Calculated properties

Calculations on a vertical ZrSeS/MoSSe heterostructure of monolayers with HSE06 with r²SCAN's spin-orbit shift yield a theoretical energy gap of MoSSe of 1.94 eV and a theoretical energy gap of ZrSeS of 1.38 eV.
With HSE06 with r²SCAN's spin-orbit shift, we obtain for a vertical ZrSeS/PtSeS heterostructure of monolayers a theoretical energy gap of PtSeS of 2.11 eV and a theoretical energy gap of ZrSeS of 1.38 eV.
Calculations on a vertical HfS$_{2}$/PdS$_{2}$ heterostructure of monolayers with HSE06 with r²SCAN's spin-orbit shift yield a theoretical energy gap of PdS$_{2}$ of 2.21 eV and a theoretical energy gap of HfS$_{2}$ of 2.01 eV.
Calculations on a vertical PtO$_{2}$/HfNBr heterostructure of monolayers with HSE06 with r²SCAN's spin-orbit shift yield a theoretical energy gap of HfNBr of 2.97 eV and a theoretical energy gap of PtO$_{2}$ of 3.43 eV.
With HSE06 with r²SCAN's spin-orbit shift, we obtain for a vertical Mo$_{x}$W$_{1-x}$Te$_{2}$ (x = 0.25)/WSeS heterostructure of monolayers a theoretical energy gap of WSeS of 1.90 eV and a theoretical energy gap of Mo$_{0.25}$W$_{0.75}$Te$_{2}$ of 1.22 eV.
Calculations on a vertical HfNBr/BiOI heterostructure of monolayers with HSE06 with r²SCAN's spin-orbit shift yield a theoretical energy gap of BiOI of 2.01 eV and a theoretical energy gap of HfNBr of 2.97 eV.
Calculations on a vertical ZrS$_{2}$/MoTeSe heterostructure of monolayers with HSE06 with r²SCAN's spin-orbit shift yield a theoretical energy gap of MoTeSe of 1.59 eV and a theoretical energy gap of ZrS$_{2}$ of 1.98 eV.
With HSE06 with r²SCAN's spin-orbit shift, we obtain for a vertical BiTeCl/TeO$_{2}$ heterostructure of monolayers a theoretical energy gap of TeO$_{2}$ of 3.67 eV and a theoretical energy gap of BiTeCl of 1.54 eV.
Calculations on a vertical MoSeTe/MoSi$_{2}$N$_{4}$ heterostructure of monolayers with HSE06 with r²SCAN's spin-orbit shift yield a theoretical energy gap of MoSi$_{2}$N$_{4}$ of 2.40 eV and a theoretical energy gap of MoSeTe of 1.59 eV.
Calculations on Bi2Se3 on WSi2N4 with HSE06 with r²SCAN's spin-orbit shift yield a theoretical energy gap of WSi$_{2}$N$_{4}$ of 2.73 eV and a theoretical energy gap of Bi$_{2}$Se$_{3}$ of 0.915 eV.
With HSE06 with r²SCAN's spin-orbit shift, we obtain for a vertical Mo$_{x}$W$_{1-x}$Se$_{2}$ (x = 0.75)/WS$_{2}$ heterostructure of monolayers a theoretical energy gap of WS$_{2}$ of 2.04 eV and a theoretical energy gap of Mo$_{0.75}$W$_{0.25}$Se$_{2}$ of 1.78 eV.
With HSE06 with r²SCAN's spin-orbit shift, we obtain for a vertical WSe$_{2}$/ZrS$_{2}$ heterostructure of monolayers a theoretical energy gap of ZrS$_{2}$ of 1.98 eV and a theoretical energy gap of WSe$_{2}$ of 1.72 eV.
With HSE06 with r²SCAN's spin-orbit shift, we obtain for a vertical WSSe/MoSSe heterostructure of monolayers a theoretical energy gap of MoSSe of 1.94 eV and a theoretical energy gap of WSSe of 1.90 eV.
With HSE06 with r²SCAN's spin-orbit shift, we obtain for a vertical WSeS/Mo$_{x}$W$_{1-x}$S$_{2}$ (x = 0.5) heterostructure of monolayers a theoretical energy gap of Mo$_{0.5}$W$_{0.5}$S$_{2}$ of 2.05 eV and a theoretical energy gap of WSeS of 1.90 eV.
Calculations on a vertical Sb$_{2}$Te$_{3}$/MoS$_{2}$ heterostructure of monolayers with HSE06 with r²SCAN's spin-orbit shift yield a theoretical energy gap of MoS$_{2}$ of 2.07 eV and a theoretical energy gap of Sb$_{2}$Te$_{3}$ of 0.718 eV.
With HSE06 with r²SCAN's spin-orbit shift, we obtain for a vertical MoSTe/PtTeSe heterostructure of monolayers (remark: unreliable, as it has next to no gap) a theoretical energy gap of PtTeSe of 1.13 eV and a theoretical energy gap of MoSTe of 1.49 eV.